{"compound": "CuAgGa4As2S4", "space_group": "C222", "method": "HSE06", "Ag–neighbour distance averaged over the 4 closest atoms [Å]": 2.528}
{"compound": "Li2ZnBr4", "space_group": "P-42m", "method": "PBEsol", "static dielectric constant ε0": 5.2}